Calculated properties

Task: estimate the HISS+SOC result for the (010) HfSn2GeO8 surface (Cmmm, orthorhombic) (thickness t = 10.0 Å).
Answer: calculated min. direct gap 4.018 eV

Q: What does LAK give for the (10-10) KScSe2 surface (P-3m1, trigonal) (thickness t = 13.6 Å)?
A: The electron affinity is 3.06 eV.

Task: estimate the r2SCAN+D3(BJ)+SOC result for the (11-20) LaYPS surface (R3m, rhombohedral) (thickness t = 4.0 Å) (remark: doubtful).
Answer: DOS within ~0.2 eV of E_F 0.653 states/eV per atom

Q: What does hybrid DFT (HSE06) give for Zn replacing In in ordered MgIn0.5Ga0.5 (P4/mmm, tetragonal) (doped with 8.33% zinc) (remark: doubtful)?
A: The DOS within ~0.4 eV of E_F is 0.306 states/eV per atom.

Task: estimate the HISS result for ScInAl2N4 (R-3m).
Answer: calculated largest gap near E_F 3.183 eV and calculated gap between the highest occupied and lowest unoccupied levels 3.183 eV

Q: What does optB88-vdW give for Ag substituting for Zn (site 1 of 3) in Mg2Zn5O7 (C2/m) (1 in 15) (remark: doubtful: it includes the strain energy of another functional's geometry)?
A: The substitutional energy is 3.80 eV.

Task: estimate the DFT (r2SCAN) result for GdCo2Si2 (I4/mmm).
Answer: DOS within ~0.4 eV of E_F 0.488 states/eV per atom and maximum site-projected spin moment 7.167 Bohr magnetons

Task: estimate the DFT-PBEsol result for the (11-20) TiCoSi4 surface (R-3m, rhombohedral) (thickness t = 7.2 Å).
Answer: surface energy per unit area 1.93 J/m2

Q: What does DFT (r2SCAN) give for Sn substituting for Si in Ti3SiN2 (P63/mmc) (1 in 8)?
A: The DOS within ~0.4 eV of E_F is 0.392 states/eV per atom.

Q: What does hybrid DFT (HSE06) give for the (100) RhPt2Cu8 surface (C2/m, monoclinic) (thickness t = 12.7 Å) (remark: doubtful: it includes the strain energy of another functional's geometry)?
A: The surface energy per unit area is 1.92 J/m2.

Task: estimate the rev-vdW-DF2 result for AlTaSe3S (C2/m, monoclinic).
Answer: cell volume per atom 22.5 Å^3/atom

Task: estimate the revTPSS result for a sheet of Sn3PtS8 (P2/m) (2 layers).
Answer: electron affinity 4.71 eV

Task: estimate the PET-OMat-S (machine-learned potential) result for Al5P4Sb (Cm).
Answer: elastic Debye temperature θ_D 446.6 K

Task: estimate the rVV10 result for P substituting for Se in CaCu2Sb2O4Se2 (P-1) (1 in 8) (remark: doubtful).
Answer: substitutional energy 0.92 eV

Task: estimate the DFT (r2SCAN) result for L12 Ni3Ge (Pm-3m).
Answer: cell volume per atom 11.0 Å^3/atom

Q: What does r2SCAN+rVV10 give for Lu6AsS4 (Cmcm, orthorhombic)?
A: The E_form is -1.89 eV per atom.

Task: estimate the DFT-PBEsol result for neutral antisite Rh on the Sc sublattice in Sc3RhIn3Sn2 (P31m, trigonal) (supercell size: 27 atoms).
Answer: DOS within ~0.4 eV of E_F 0.454 states/eV per atom

Task: estimate the TM result for the (100) surface of La3PtTe2 (I4/mmm) (8.9 Å film) (remark: doubtful: it includes the strain energy of another functional's geometry).
Answer: surface energy per unit area 0.87 J/m2

Q: What does DFT (r2SCAN) give for a neutral Cu vacancy (site 2 of 2) in Cu2In2SiS6 (Cc, monoclinic) (supercell size: 44 atoms)?
A: The calculated largest gap near E_F is 0.905 eV and the calculated gap between the highest occupied and lowest unoccupied levels is 0.000 eV.

Task: estimate the hybrid DFT (HSE06) result for Al2SiSe (I-42d, tetragonal).
Answer: cell volume per atom 23.4 Å^3/atom

Q: What does hybrid DFT (HSE06) give for Ga2B2As3Sb (P1, triclinic)?
A: The absorption edge at α = 10 μm⁻¹ is 2.695 eV, the R(589 nm) is 33.53 %, the 589 nm refractive index is 3.743, the imaginary part of the refractive index at 589 nm is 0.175, the 193 nm refractive index is 1.846 and the imaginary part of the refractive index at 193 nm is 3.161.

Task: estimate the rVV10 result for MgBi2Te4 (R-3m, rhombohedral).
Answer: lowest optical phonon frequency at Γ (imaginary shown as negative) 28.44 cm^-1

Task: estimate the DFT (r2SCAN) result for Be2Si2SbAs3 (C2).
Answer: median of the optical transition energies 4.495 eV

Q: What does hybrid DFT (HSE06) give for the (001) surface of LaAlGe2 (Cmcm) (4.7 Å film)?
A: The work function is 4.05 eV.